Computed values

crystal & space group & case & method & remark & result & expt. \\
\hline
Mn$_2$AgAl$_3$ & P4/mmm & neutral antisite Al on the Mn sublattice (Al$_{\mathrm{Mn}}$), 24-atom cell & HSE06 & - & electronic DOS in a window of about ±0.4 eV centered on the Fermi energy 0.271 states/eV per atom; spin polarization near the Fermi level -19.88 %; net spin magnetic moment per cell 22.34 μ_B; largest atomic spin magnetic moment 3.572 μ_B & - \\
Sn2Ge5Si & Pm & - & HISS & - & electronic DOS in a window of about ±0.4 eV centered on the Fermi energy 0.012 states/eV per atom & - \\
CaInGe & P63/mmc & Ba substituting for Ca (next to 6 Ge), 1 in 12 & PBEsol & - & electronic DOS in a window of about ±0.4 eV centered on the Fermi energy 0.219 states/eV per atom & - \\
NbTi$_2$Mo$_2$S$_{10}$ & Cm & - & HSE12s & - & electronic DOS in a window of about ±0.4 eV centered on the Fermi energy 0.309 states/eV per atom & - \\
UPS & P4/nmm & - & PBEsol+SOC & doubtful & electronic DOS in a window of about ±0.4 eV centered on the Fermi energy 1.384 states/eV per atom; largest atomic spin magnetic moment 1.202 μ_B; maximum absolute m$_{orb}$ over all atomic sites 1.535 μ_B & ordered moment 1.6 μB (ZrSiS type, for U) \\
Sr2Rh4ZnSn3 & C222 & Bi substituting for Sn (5-fold site), 1 in 9 & HSE12 & - & electronic DOS in a window of about ±0.4 eV centered on the Fermi energy 0.345 states/eV per atom & - \\
BaIrZnIn & R3m & - & r2SCAN & - & electronic DOS in a window of about ±0.4 eV centered on the Fermi energy 0.556 states/eV per atom & - \\
Cr$_6$AlP & Pm$\bar{3}$ & neutral P vacancy (V$_{\mathrm{P}}$), 32-atom cell & PBEsol & - & electronic DOS in a window of about ±0.4 eV centered on the Fermi energy 0.681 states/eV per atom & - \\
LaPtSn$_2$ & P2$_1$/m & Al at the Sn position (Al$_{\mathrm{Sn}}$) (site 1 of 3), 1 in 16 & optB88-vdW & - & electronic DOS in a window of about ±0.4 eV centered on the Fermi energy 0.398 states/eV per atom & - \\
FeCo2F6 & P-31m & - & OFR2 & doubtful: the cells may differ in a second way, such as a distortion that only some of them made, so their differences needn't come from the stated change & electronic DOS in a window of about ±0.4 eV centered on the Fermi energy 0.597 states/eV per atom; spin polarization near the Fermi level 5.62 % & - \\
Ag5Al2 & P-1 & In substituting for Al, 1 in 8 & r2SCAN & - & electronic DOS in a window of about ±0.4 eV centered on the Fermi energy 0.264 states/eV per atom & - \\
MgScCu$_4$ & F$\bar{4}$3m & neutral Mg vacancy (V$_{\mathrm{Mg}}$), 48-atom cell & PBEsol & - & electronic DOS in a window of about ±0.4 eV centered on the Fermi energy 0.537 states/eV per atom & - \\